compound; functional; remark; reaction free energy with each gas at 1 bar (200 °C) [eV]; reaction free energy with each gas at 1 bar (300 °C) [eV]; reaction free energy with each gas at 1 bar (400 °C) [eV]
deposition of solid Ni from Ni(PF3)4 vapor with release of 4 PF3(g); r2SCAN+rVV10//rev-vdW-DF2; this method missed its lab check, putting depositions too far uphill; 0.08; -0.40; -0.87